DFT results

[r²SCAN+rVV10] (0001) surface of GaN with an F : top-Ga ratio of 3 : 4, reaction Ga* + F* + H(Me2amd)(g) → Ga(Me2amd)* + HF(g) (Me2amd = N,N'-dimethylacetamidinate) at a top Ga atom (originally bonded to 3 N and 3 F), 1.40 nm² surface cell (remark: not checked against measurements; the polar slab has an unscreened field): ligand uptake energy (negative = exothermic) = -1.99 eV
[r²SCAN+rVV10] ZnF2(110) slab with one more ZnF2 unit, reaction Zn* + F* + Si(CH3)3(OCH3)(g) → Zn(OCH3)* + SiF(CH3)3(g) at the added Zn atom (originally bonded to 5 F), 1.65 nm² surface cell (remark: not checked against measurements): ligand uptake energy (negative = exothermic) = -0.46 eV